amorphous organosilica (SiCOH) with a quarter of its siloxane linkages replaced by Si-CH2-Si (represented by Si32C16O48H32), reaction Si-C + H2 → Si-H + H-C of one molecule with one Si-C bond, a single typical 1.86 Å bond between the attacked Si (bound to 2 O, 2 C) and the leaving C (bound to 2 H, 2 Si, angles to the bond 107°, 110°, 115°) by PBE0-D3(BJ) on r2SCAN+rVV10 geometries (remark: the same calculation in r2SCAN+rVV10 missed its lab check on reaction energies; the glass is a bond-switching model) -> net reaction energy E_rxn (reference: molecule in vacuum and empty glass matrix, negative values favorable) 0.84 eV
NiAl(110) surface carrying 13.0 adsorbed fluorine atoms per nm², with no adsorbates beforehand, simulation cell with a 0.92 nm² cross-section parallel to the surface by r2SCAN+rVV10 (remark: a rebuilt layer, which a real surface needn't reach) -> number of back bonds broken in the simulation cell 34
non-crystalline InGaZnO4, Ga atom (bonded to 5 O; 3.51 Å from the defect) at an O vacancy holding two H (charge 0; as two H on metals; the missing O was bonded to 3 In and 1 Zn; nearest metals In at 2.1 Å, In at 2.3 Å, Zn at 2.3 Å, In at 2.4 Å and Zn at 2.9 Å) by HSE06 on r2SCAN geometries (remark: such values missed their lab check; a learned potential made the glass; includes a lasting rearrangement of the glass) -> quadrupole interaction constant C_Q of the ⁷¹Ga nucleus -20.0 MHz
bare Ru(0001), intact adsorbed Sn(NMe2)4, coverage 0.99 per nm² by r2SCAN on r2SCAN+rVV10 geometries (remark: partly dissociated, with a bond stretched by over 18%; at best metastable, as a reacted form is lower) -> Φ_(surface+adsorbate) 3.98 eV